We ran PBEsol on Cs3BiSbBr9 [P3m1] and found that its polycrystalline longitudinal elastic wave velocity v_l is 2.094 km s⁻¹, its transverse elastic wave velocity in the polycrystal is 1.164 km s⁻¹ and its elastic-constant Debye temperature T_D is 115.4 K. We ran SevenNet-l3i5+D3(BJ) (machine-learned potential) on an As_Se center (site 1 of 2) in ordered In0.25Ga0.75Se0.5S0.5 [P3m1] (sublattice concentration 1/8) and found that its ΔE_sub is 1.29 eV. We ran PBEsol on a (010)-oriented ordered Sn0.5Ge0.25Si0.25O2 surface [Cmm2] (9.6-Å-thick slab) and found that its surface formation energy is 1.12 J m-2. We ran PBE+D3 on Cs substituting for Rb in RbNaH2O2 [Pm] (1 in 6) (remark: doubtful: it includes the strain energy of another functional's geometry) and found that its ΔE_sub is 0.12 eV. We ran PBEsol on As substituting for Se (next to 1 Pt and 2 Sn) in SnPtSe4 [P2/m] (1 in 16) (remark: doubtful: it includes the strain energy of another functional's geometry) and found that its ΔE_sub is 0.86 eV. We ran r2SCAN on a (001)-oriented B20 CrSi surface (11.4-Å-thick slab) (remark: doubtful: it includes the strain energy of another functional's geometry) and found that its surface formation energy is 2.28 J m-2. We ran rev-vdW-DF2 on a (001) slab of TaW2 (thickness ≈ 14 Å, indexed as {110} in the underlying cubic cell, Re substituted for the outermost W) and found that its density of states within about 0.2 eV of the Fermi energy is 0.640 states/eV per atom. We ran PBE on a (11-20)-oriented ordered Zn0.5Hg0.5Te surface [R3m] (11.3-Å-thick slab) and found that its electron affinity is 4.25 eV. We ran PBEsol on a N_O center (site 3 of 4) in ScInSi2O7 [C2] (7.14% N doping) and found that its total spin magnetic moment of the cell is 0.999 μB and its largest local spin magnetic moment μ_spin is 0.496 μB. We ran r2SCAN+rVV10 on a Sb_Zr center in ordered Hf0.5Zr0.5S2 [P-3m1] (sublattice concentration 1/4) (remark: doubtful: the moment doesn't fit the electron count, so bands are partly filled on this k-mesh) and found that its total spin magnetic moment of the cell is 0.556 μB and its largest local spin magnetic moment μ_spin is 0.091 μB. When a (010) film of TiSi (about 8 Å thick, with Hf for the outermost Ti) is calculated with r2SCAN, the density of states within about 0.2 eV of the Fermi energy is 0.603 states/eV per atom. We ran PBEsol on a Ga_Ti center in Sr3HfTi2O9 [Cmmm] (sublattice concentration 1/4) and found that its ΔE_sub is 5.75 eV.